First-principles data

- B2 WMo (Pm-3m), external pressure of 6 GPa: DFT-PBE (remark: doubtful: it includes the strain energy of another functional's geometry) enthalpy relative to the CuPt-type phase -418.6 meV/atom